Calculated properties

formula, symmetry, system, theory, remark, result, experiment
AgMg₂GaSe₄, "Pmn2₁, No. 31", -, HSE06+D3, -, net magnetization 0.00 Bohr magnetons per atom, -
Ra₂LuTaO₆, "P-3m1, No. 164", -, PBE0, -, V/N 15.8 Å^3/atom, -
DyWN3, Pna21, -, r²SCAN, 4f moments left out, net magnetization 0.00 Bohr magnetons per atom, -
CaV₂O₄, "P-1, No. 2", -, r²SCAN+U, -, shear elastic modulus 61 GPa; Young's modulus E 159 GPa, -
MgZnSe₂, "I-42d, No. 122", temperature: 300, "Boltzmann equation in PET-MAD, on a structure that the potential relaxed and DFT didn't", -, relative weight of the Wigner coherence term in κ_lat at 300 K (BTE with an ML interatomic potential) 1.15 %; four-phonon scattering rate normalized to the total rate for heat-carrying phonons at 300 K (BTE with MLP force constants) 12.6 %; MLIP-BTE mean free path Λ_50 at 50% thermal conductivity accumulation at 300 K 173.8 nm; lattice thermal conductivity along the a axis at 300 K from the Boltzmann transport equation with a machine learning interatomic potential 15.63 W/m-K; MLIP-based phonon thermal conductivity in the b direction at 300 K from Boltzmann transport theory 15.63 W/m-K; c-axis κ_lat at 300 K from Boltzmann transport with a machine-learned force field 15.26 W/m-K, -
Ti₂SiN, "P6₃/mmc, No. 194", -, r²SCAN, -, formation energy ΔE_cp relative to the most competing phases 59 meV/atom; DOS at the Fermi level 0.32 per eV per atom, -
Nd₂BiO₂, "P-3m1, No. 164", -, r²SCAN+rVV10, -, current spin polarization (I_maj − I_min)/(I_maj + I_min) 0.00 %; r.m.s. velocity on the Fermi surface 5.94 10⁵ m/s; lowest Drude plasma frequency in any crystal direction 0.49 eV; electron mean free path–resistivity product λρ_0 25.0 10⁻¹⁶ Ω m²; product of bulk resistivity and mean free path along the most favourable axis 16.8 10⁻¹⁶ Ω m²; largest principal value of the plasma frequency tensor 4.51 eV, -
Cs₂SnTe₃, "C2/m, No. 12", -, r²SCAN+rVV10, -, theoretical density 4.56 g/cm3; formation energy ΔE_cp relative to the most competing phases 6 meV/atom; cohesion energy 2.97 eV atom⁻¹, -
Cu₂GeTe₂Se, "Imm2, No. 44", -, "r²SCAN+rVV10, harmonic", -, RMS displacement of Ge along one axis at 298 K (r2SCAN+rVV10) 0.106 Å, -
YTh₂Sn₂S₃, "I4/mmm, No. 139", -, "r²SCAN+rVV10, with independent particles", -, optical constant k of the film at 193 nm 1.97; thin-film refractive index (n) at λ = 193 nm 1.95; film thickness required to reach an optical density of 3 at 193 nm 54 nm, -
aluminium arsenate, "I4₁md, No. 109", -, DD-r²SCANH with spin-orbit coupling, -, calculated band gap 4.11 eV, -
trineptunium octoxide, "Pm, No. 6", -, r²SCAN, -, formation enthalpy -3.13 eV atom⁻¹, -
B₂AsP, "I-42d, No. 122", (110) face, r²SCAN, -, surface energy σ 1.83 J m-2, -
NaNbO3, Pmc21, -, r²SCAN, -, theoretical density 4.58 g/cm3; formation energy ΔE_cp relative to the most competing phases -49 meV/atom; cohesion energy 5.95 eV atom⁻¹, NaNbO3 (Pbcm): density = 4.57 g/cm³ (theoretical (X-ray) density)
Cs₂(NO₃)(N₃), "P-42₁m, No. 113", -, r²SCAN+rVV10, -, formation enthalpy -0.74 eV atom⁻¹, -
K₂Mg₃Te₄, "P1, No. 1", -, r²SCAN+rVV10, -, static dielectric constant 8.8, -
AgCuBeSnTe₄, "I-4, No. 82", temperature: 300, r²SCAN+rVV10, -, "max. principal κ_L (300 K, BTE, r2SCAN) 4.43 W/m-K; direction-averaged phonon thermal conductivity of the isotopically pure crystal at 300 K from the Boltzmann transport equation with r2SCAN 4.22 W/m-K; 4-phonon to total scattering rate ratio for heat-carrying modes (phonon BTE, r2SCAN, 300 K) 19.0 %; phonon MFP at 50% of cumulative κ_L at 300 K from the Boltzmann transport equation with r2SCAN 128.4 nm; κ_L along a at 300 K (BTE, r2SCAN) 4.43 W/m-K; r2SCAN lattice thermal conductivity κ_L in the b direction at 300 K from the phonon Boltzmann equation 4.43 W/m-K", -
Mn₄Co₈AlSi₃, "Pm-3m, No. 221", -, r²SCAN, -, calculated band gap 0.00 eV, -
MnTi2O5, C2/c, -, r²SCAN, -, largest atomic magnetic moment 4.07 Bohr magnetons; saturation magnetic polarisation J_s 0.00 T; energy of the lowest non-ferromagnetic order relative to the ferromagnetic state -22 meV per magnetic atom, -
FeSi-type PdGa, -, (110) face, r²SCAN, -, surface energy σ 1.32 J m-2, -
CsPaO₃, "Pm-3m, No. 221", -, HSE06, -, "calculated smallest direct band-gap energy E_g,dir 4.95 eV; theoretical density 7.97 g/cm3; formation energy ΔE_cp relative to the most competing phases 35 meV/atom", -
BePtS, "Pca2₁, No. 29", -, HSE06, -, "calculated smallest direct band-gap energy E_g,dir 0.50 eV; theoretical density 6.89 g/cm3; formation energy ΔE_cp relative to the most competing phases 502 meV/atom", -
Fe₂ZnGa₅, "P4₂/m, No. 84", "double counting: fixed, bands: r2scan, kelvin: 600", r²SCAN+DMFT at 600 K with a fixed double counting, -, relative change in resistivity for a tenfold reduction in the assumed scattering rate 49 %, -
LaNiAsO₆, "P6₃22, No. 182", -, "r²SCAN, quasi-harmonic to first order", -, "average linear CTE at 300 K (r2SCAN) 4.3 ppm/K; mean α_L (r²SCAN, 300–1000 K) 5.7 ppm/K; thermodynamic Gruneisen parameter γ_th at T = 300 K from the r2SCAN meta-GGA 0.84; α_V B_T (300 K, r²SCAN) 2.07 MPa/K", -